Computed values

According to LC-ωPBE-D3(BJ)/SMD//B3LYP-D4, Sn silicate Sn-O scission by HF with H3O⁺ (aqueous, cluster model Sn(OH)3-OSi(OH)3) (3 additional explicit water molecules, 1 M preassociated etchant, incoming ligand binds to the metal first) (remark: this method missed its lab check; the change with temperature is unreliable; the metal has fewer neighbors than in many solids, so may react far more easily than its film; the metal may hold too few waters; ωB97M-V's barriers on metals are below measured ones; forms with a further bridge, which can be much lower, were left out) has a log10 of the Eyring rate per bond in s⁻¹ (80 °C, 1 mol/L of preassociated etchant) of 2.3. At the PBE0-D3(BJ)/SMD//B3LYP-D4 level, the aqueous oxidation of the Si-H bond of Si(SiH3)(CH3)(OH)-H (a cluster model of silicon with carbon) by HO2⁻ (multistep oxidation in 1 M etchant with 3 extra explicit solvent waters) (remark: this method missed its lab check; the change with temperature is unreliable) shows a log10 of the Eyring rate per bond in s⁻¹ (80 °C, 1 mol/L of etchant) of 3.9.